Calculations on H interstitial in amorphous InGaZnO4 (cooling rate 270 K/ps) (averaged over 8 sites with neighbourhood 1 In + 1 Zn) with HSE06 (remark: a learned potential made the glass; not checked against measurements; in r2SCAN it would probably ionise first at some sites) yield a minimum single-hop migration barrier of H among metal sites, q = -1 of 1.02 eV.